[PBEsol] GaAl3N4 (space group Cm), Cm order with 42% unlike pairs: energy relative to the Pm order = 0.393 meV/atom
[WC] In2GaAlSb4 (space group Fmm2, No. 42) (remark: doubtful: it includes the strain energy of another functional's geometry): energy relative to the Pm order = -0.627 meV/atom